Simulation summary

With PET-MAD-S 1.6 (machine-learned potential), we obtain for the (101) surface of Ru2CuAl3 [P4/mmm] (11.4 Å film) a surface energy of 2.67 J/m2.
With DFT (r2SCAN), we obtain for BF6K2 [No. 8] an E_f of -2.74 eV atom⁻¹.
With rVV10, we obtain for O_S in SSeSi [No. 2] (1 in 12) an energy of substitution of -2.34 eV.
With DFT (r2SCAN), we obtain for Ag_Au (next to 12 Au) in Au3Ni [No. 123] (1 in 24) a cell length a of 2.925 Å, a length of lattice vector c of 7.346 Å, an average distance from the dopant site to its 12 nearest neighbors of 2.911 Å and a change in cell volume per atom of -0.095 %.
With PBE0, we obtain for BiMg7Te8 [No. 115] (far pair) a calculated widest band gap in the vicinity of the Fermi level of 1.366 eV, a net spin magnetisation per cell of 2 Bohr magnetons and a maximum atom-resolved spin moment of 0.243 Bohr magnetons.
Calculations on H_O in strontium metasilicate [No. 221] (1 in 24) with hybrid DFT (HSE06) yield a calculated widest band gap in the vicinity of the Fermi level of 2.972 eV, a calculated gap between the highest occupied and lowest unoccupied levels of 1.471 eV, a net spin magnetisation per cell of 1 Bohr magnetons and a maximum atom-resolved spin moment of 0.159 Bohr magnetons.
Calculations on strontium iron niobate(010) [No. 14] (8.3 Å film) with hybrid DFT (HSE06) (remark: not the ground state) yield a calculated band gap Eg of 2.61 eV. Measurements on bulk Sr2FeNbO6 (cubic double perovskite, Fm-3m) find a band gap of 2.06 eV.
With vdW-DF-cx, we obtain for Bi_Te (site 1 of 3) in a sheet of Pt4S2Se3Te3 (1 in 6) (remark: doubtful: it includes the strain energy of another functional's geometry) an energy of substitution of 0.09 eV.